DFT results

Calculations on one Zr atom on free-standing monolayer 1H-MoS2 with one Mo vacancy (where it lands) with r²SCAN+rVV10 (remark: this method missed its lab check) yield a distance from the sheet's mid-plane of 0.00 Å. With r²SCAN+rVV10, we obtain for one Ir atom on free-standing graphene with a six-atom hole (one ring) whose 6 rim atoms each carry one H (where it lands) (remark: this method missed its lab check) a distance from the sheet's mid-plane of 1.45 Å. Calculations on one Pd atom on free-standing pristine monolayer 1H-MoS2, at 4% biaxial tension (at the transition state for passing through) with r²SCAN+rVV10 yield a distance from the sheet's mid-plane of 1.39 Å, a Bader charge of Pd of 0.05 e, a Hirshfeld moment of Pd of 0.07 μB, a net spin moment of 2 μB, a shortest Pd-S distance of 2.24 Å and a shortest Pd-Mo distance of 2.56 Å. Calculations on one Sb atom on a perfect hexagonal SiO₂ bilayer sheet without a substrate (as adsorbed) with r²SCAN+rVV10 (remark: this method missed its lab check) yield a distance from the sheet's mid-plane of 5.08 Å. With r²SCAN+rVV10, we obtain for single Pd atom on free-standing graphene with a C monovacancy (at the top of the penetration barrier) a distance from the sheet's mid-plane of 0.36 Å, a Bader charge of Pd of 0.39 e, a Hirshfeld moment of Pd of 0.00 μB, a net spin moment of 0 μB, a shortest Pd-C distance of 1.81 Å and a deformation energy of the sheet of 2.59 eV. With r²SCAN+rVV10, we obtain for Sr single atom on suspended monolayer h-BN containing a four-atom vacancy cluster (B + 3 nearest neighbours) (as adsorbed) (remark: this method missed its lab check) a distance from the sheet's mid-plane of 1.50 Å. With r²SCAN+rVV10, we obtain for one W atom on free-standing graphene with a N-substituted C monovacancy (3 N atoms replacing the rim atoms) (as adsorbed) (remark: this method missed its lab check) a distance from the sheet's mid-plane of 1.30 Å. Calculations on a lone lithium (Li) atom on free-standing monolayer h-BN with a six-atom vacancy (one ring) singly H-terminated at each of 6 rim atoms (as adsorbed) with r²SCAN+rVV10 (remark: this method missed its lab check) yield a distance from the sheet's mid-plane of 1.82 Å. With r²SCAN+rVV10, we obtain for a single Cu adatom on free-standing pristine monolayer h-BN under 6% biaxial tensile strain (as adsorbed) (remark: this method missed its lab check) a distance from the sheet's mid-plane of 2.04 Å. Calculations on one K atom on a free-standing graphene monolayer with a divacancy and 4 substitutional O at its rim (at the top of the penetration barrier) with r²SCAN+rVV10 yield a distance from the sheet's mid-plane of 0.00 Å, a Bader charge of K of 0.85 e, a Hirshfeld moment of K of 0.00 μB, a net spin moment of 0 μB, a shortest K-O distance of 2.27 Å and a shortest K-C distance of 2.69 Å. Calculations on Sb (single atom) / free-standing pristine 1L 1T-ZrS₂ (as adsorbed) with r²SCAN+rVV10 (remark: this method missed its lab check) yield a distance from the sheet's mid-plane of 2.79 Å. With rev-vdW-DF2, we obtain for one Co atom on free-standing pristine monolayer 1H-NbS2 (at the transition state for passing through) a distance from the sheet's mid-plane of 0.30 Å, a Bader charge of Co of 0.22 e, a Hirshfeld moment of Co of 0.00 μB, a net spin moment of 0 μB, a shortest Co-S distance of 2.25 Å and a shortest Co-Nb distance of 2.29 Å. With r²SCAN+rVV10, we obtain for single W adatom on a free-standing pristine GaSe monolayer (as adsorbed) (remark: this method missed its lab check) a distance from the sheet's mid-plane of 4.26 Å. Calculations on single Pb atom on freestanding pristine monolayer WSe₂ in the 1H phase (at the top of the penetration barrier) with r²SCAN+rVV10 yield a distance from the sheet's mid-plane of 1.54 Å, a Bader charge of Pb of 0.70 e, a Hirshfeld moment of Pb of 0.00 μB, a net spin moment of 0 μB, a shortest Pb-Se distance of 2.49 Å and a shortest Pb-W distance of 2.79 Å. With r²SCAN+rVV10, we obtain for one Zn atom on a free-standing 1H-WS₂ monolayer with a top-bottom S vacancy pair at the closest possible separation (at the top of the penetration barrier) a distance from the sheet's mid-plane of 0.00 Å, a Bader charge of Zn of -0.01 e, a Hirshfeld moment of Zn of 0.00 μB, a net spin moment of 0 μB, a shortest Zn-W distance of 2.37 Å and a deformation energy of the sheet of 5.54 eV. With r²SCAN+rVV10, we obtain for single In atom on free-standing ML 1H-MoSe₂ with a pair of nearest-neighbour vacant Se columns (as adsorbed) (remark: this method missed its lab check) a distance from the sheet's mid-plane of 3.15 Å. Calculations on one Ag atom on free-standing graphene with a divacancy whose 4 rim atoms are alternately substituted by N and O (as adsorbed) with r²SCAN+rVV10 (remark: this method missed its lab check) yield a distance from the sheet's mid-plane of 1.40 Å. Calculations on single Pt atom on freestanding 1T-SnS₂ monolayer with two S vacancies at nearest sites on opposite faces (at the top of the penetration barrier) with r²SCAN+rVV10 yield a distance from the sheet's mid-plane of 0.70 Å, a Bader charge of Pt of -0.29 e, a Hirshfeld moment of Pt of 0.00 μB, a net spin moment of 0 μB, a shortest Pt-S distance of 2.31 Å and a shortest Pt-Sn distance of 2.53 Å. With r²SCAN+rVV10, we obtain for single Ir atom on freestanding 1T-SnS₂ monolayer with two S vacancies at nearest sites on opposite faces (at the top of the penetration barrier) a distance from the sheet's mid-plane of 1.40 Å, a Bader charge of Ir of -0.63 e, a Hirshfeld moment of Ir of 0.27 μB, a net spin moment of 1 μB, a shortest Ir-Sn distance of 2.50 Å and a deformation energy of the sheet of 0.99 eV. Calculations on one He atom on free-standing graphene with a six-atom hole (one ring) whose 6 rim atoms are replaced by O (at the transition state for passing through) with r²SCAN+rVV10 yield a distance from the sheet's mid-plane of 0.02 Å, a lateral distance from the defect's centre of 0.00 Å, a Bader charge of He of -0.01 e, a shortest distance from the guest He to the sheet's O of 2.82 Å, a widening of the opening (mean in-plane move of the nearest atoms away from the guest) of 0.00 Å and a largest displacement of an atom of the sheet of 0.00 Å. With r²SCAN+rVV10, we obtain for one Ca atom on free-standing graphene with a four-atom hole (one C and its three neighbours) whose 6 rim atoms each carry one H (at the transition state for passing through) a distance from the sheet's mid-plane of 0.01 Å, a Bader charge of Ca of 1.50 e, a Hirshfeld moment of Ca of 0.00 μB, a net spin moment of 0 μB, a shortest Ca-H distance of 2.11 Å and a shortest Ca-C distance of 2.42 Å. With r²SCAN+rVV10, we obtain for one Al atom on free-standing monolayer h-BN with a single B vacancy, at 4% biaxial tension (where it lands) (remark: this method missed its lab check) a distance from the sheet's mid-plane of 0.00 Å. Calculations on single Pt atom on freestanding graphene containing a C monovacancy at 4% biaxial tension (at the top of the penetration barrier) with r²SCAN+rVV10 yield a distance from the sheet's mid-plane of 0.00 Å, a Bader charge of Pt of 0.34 e, a Hirshfeld moment of Pt of 0.00 μB, a net spin moment of 0 μB, a shortest Pt-C distance of 1.83 Å and a deformation energy of the sheet of 0.74 eV. Calculations on a single V adatom on suspended graphene containing a H-passivated divacancy, one H on each of its 4 edge atoms (at the top of the penetration barrier) with r²SCAN+rVV10 yield a distance from the sheet's mid-plane of 0.00 Å, a Bader charge of V of 1.29 e, a Hirshfeld moment of V of 1.70 μB, a net spin moment of 1 μB, a shortest V-H distance of 1.90 Å and a shortest V-C distance of 2.07 Å.